Calculated properties

| compound | space group | method | remark | result |
|---|---|---|---|---|
| CaIrSn | Pnma | DFT-r2SCAN | - | D_calc 8.94 g/cc; decomposition energy (negative if stable) 1 meV per atom; cohesive energy per atom 4.80 eV atom⁻¹; DOS(EF) 0.52 per eV per atom |
| Y2SiTe | No. 166 | Boltzmann equation in r²SCAN | without scattering by electrons; metallic, and in good metals electrons carry most of the heat; the lattice part leaves out scattering by electrons, so may be too high | κL,max/κL,min at 300 K (r2SCAN, BTE) 1.07; lowest principal lattice thermal conductivity at 300 K from the phonon Boltzmann equation with r2SCAN force constants 12.71 W m-1 K-1; BTE-calculated mean phonon thermal conductivity κph at 300 K using the r²SCAN functional 13.00 W m-1 K-1; isotropically averaged lattice contribution to the thermal conductivity for a crystallite size of 50 nm at 300 K (DFT, r2SCAN) 6.9 W m-1 K-1 |
| ScTi2N3 | No. 164 | DFT-r2SCAN | - | shear modulus 190 GPa; modulus of elasticity 461 GPa |
| CaZn2 | No. 194 | r²SCAN, from the optical spectrum | - | intraband plasma energy ħω_p 4.66 eV |
| Al8SbAs7 | No. 216 | a fit to the RPA's screening (on r²SCAN's bands) | - | screening wavenumber 1.17 Å⁻¹ |
| Ba2Ag3In | No. 8 | DFT-r2SCAN | - | D_calc 6.75 g/cc; decomposition energy (negative if stable) 52 meV per atom; cohesive energy per atom 2.84 eV atom⁻¹; DOS(EF) 0.48 per eV per atom |
| Ba2CaGe2N2 | No. 11 | DFT-PBEsol | - | electrical resistivity of a square nanowire 8 nm wide at 300 K 25.5 micro-ohm cm |
| GaAlSb2 | No. 115 | r²SCAN+rVV10 | - | D_calc 4.90 g/cc; decomposition energy (negative if stable) 4 meV per atom; cohesive energy per atom 3.31 eV atom⁻¹ |